Within Boltzmann transport at a constant relaxation time (r2SCAN's bands fitted to HSE06's, with spin-orbit coupling), trigonal Cl2SiY2 in No. 164 (temperature: 300, bands: hse06, doping: 20) is found to have a p-type Seebeck coefficient S (CRTA, p = 10²⁰ cm⁻³, T = 300 K) of 205 uV/K, a conductivity effective mass at a hole concentration of 10²⁰ cm⁻³ and 300 K of 1.03 m₀, a Nv*K* for holes (p = 10²⁰ cm⁻³, T = 300 K) of 3.1, a p-type PF_max (300 K, τ = 10 fs) of 12.3 μW/(cm K²), a p-type PF_max (best axis, 300 K, τ = 10 fs) of 18.5 μW/(cm K²) and a p-type power factor anisotropy at 300 K (best-axis peak over worst-axis value at the same doping) of 202.5.